Computed values

- Co3Ir (space group P4/mmm), at the lattice parameters of Co3Cu: DFT-PBEsol c-axis Drude plasma frequency 6.028 eV, mean ρ0 × λ over crystal directions 4.637 10⁻¹⁶ Ω m², (ρλ)_ab 4.356 10⁻¹⁶ Ω m², c-axis resistivity scaling figure of merit (ρ0λ) 5.322 10⁻¹⁶ Ω m²